Calculated properties

According to DFT-r2SCAN, the orthorhombic Mn₂Fe₃In₃ (001) surface (space group Immm, orthorhombic) has a surface energy of 0.98 J/m².